| Formula | System | Method | Remark | Defect-induced initial-state Si 2p core-level shift for one atom 1.0 Å from the defect center [eV] | Defect-induced initial-state Si 2p core-level shift for one atom 2.7 Å from the defect center [eV] | Defect-induced ΔE$_B$(Si 2p) (initial state, averaged over 2 atoms 2.9 Å from the defect center) [eV] | Defect-induced initial-state O 1s core-level shift for one atom 3.1 Å from the defect center [eV] | Defect-induced initial-state O 1s core-level shift for one atom 3.4 Å from the defect center [eV] | Defect-induced initial-state O 1s core-level shift for one atom 3.5 Å from the defect center [eV] |
|---|---|---|---|---|---|---|---|---|---|
| SiO2 on Si(001) (model 3) | Si dangling bond (backed by three Si, a centre of the Pb family) with added Cl (charge 0; 0.2 Å into the Si from the interface; nearest its centre are Si at 1.0 Å, Cl at 1.0 Å and Si at 2.7 Å) in a stack | PBEsol on HSE06 geometries | atoms' shifts narrowly missed their lab check; one small model of the interface | 0.68 | -0.06 | 0.03 | 0.00 | -0.02 | 0.00 |